## BaFGaO4Sr2 (I4/mcm), conduction electrons
HSE06 + spin-orbit coupling results
Seebeck coefficient at 900 K and a carrier concentration of 1e+18 cm⁻³: -516 uV/K
Seebeck coefficient at 900 K and a carrier concentration of 1e+19 cm⁻³: -320 uV/K
Seebeck coefficient at 900 K and a carrier concentration of 1e+20 cm⁻³: -142 uV/K

## Mg6GeO8 (Fm-3m), electrons
r²SCAN + spin-orbit coupling results
Seebeck coefficient at 900 K and a carrier concentration of 1e+18 cm⁻³: -512 uV/K
Seebeck coefficient at 900 K and a carrier concentration of 1e+19 cm⁻³: -316 uV/K
Seebeck coefficient at 900 K and a carrier concentration of 1e+20 cm⁻³: -138 uV/K